DFT results

The reaction MoO2Cl2 → MoO2Cl* + Cl* at a full inhibitor layer of acetic acid (bound by AcOH → C2H3O2* + ½ H2; 7.2 per nm²) on bare Pt(111) surface (supercell area 1.67 nm², p$_{gas}$ = 10 Pa) was studied in transition-state theory on r2SCAN+rVV10 (remark: not checked against measurements; an inhibitor lifts off the surface, over an unknown barrier; from a constrained structure, not a true saddle; includes a rearrangement of the surface; the inhibitors move aside, over an unknown barrier; the product can fall back, so it assumes a further step that takes 1 s; the top may be a constrained point on the way into the layer; with estimated vibrations), where its log10 of net reaction events per site per second at 250 °C, disregarding competing reactions equals -7.3, its log10 of net reaction events per site per second at 400 °C, disregarding competing reactions equals -8.6 and its log10 of net reaction events per site per second at 550 °C, disregarding competing reactions equals -9.3.
Within transition-state theory on r2SCAN+rVV10, the reaction C4H10N* → C4H9N + H* at a full inhibitor layer of butylamine (bound by BuNH2 → C4H10N* + ½ H2; 5.6 per nm²) on bare TiN(100) surface (1.78 nm² periodic slab model) (remark: this method missed its lab check on layers' densities and losses) is found to have a log10 of net reaction events per site per second at 150 °C, disregarding competing reactions of -8.7, a log10 of net reaction events per site per second at 250 °C, disregarding competing reactions of -3.4, a log10 of net reaction events per site per second at 350 °C, disregarding competing reactions of 0.1 and a log10 of net reaction events per site per second at 450 °C, disregarding competing reactions of 2.6.